Computed values

SCAN gives a neutral missing O atom (v_O) (next to 3 Sc) in AlScY2O6 (P-6m2) (relative to the pure elements, supercell of 30 atoms) (remark: doubtful: it includes the strain energy of another functional's geometry) a defect formation enthalpy ΔHf of 6.80 eV.